HSE06 on r2SCAN geometries predicts that a Zn atom (bonded to 4 O; 3.04 Å from the defect) at interstitial H (charge -1; as H on metal; nearest metals In at 1.9 Å, In at 2.0 Å, Ga at 2.7 Å, Ga at 2.8 Å and Zn at 3.0 Å) in amorphous InGaZnO4 (cooled at 3 K/ps) (remark: such values missed their lab check; a learned potential made the glass; usually not the lowest form at this charge) has a QCC C_Q for Zn-67 of -19.7 MHz.